Calculated properties

| compound | space group | system | theory | remark | electron affinity χ [eV] |
|---|---|---|---|---|---|
| InGa<sub>3</sub>Te<sub>2</sub>SeS | - | atomically thin sheet | PBE | doubtful | 4.2 |
| Sr2TiSnO6 | I4/m | (100) surface, 5.6 Å film | PBE0 | - | 1.7 |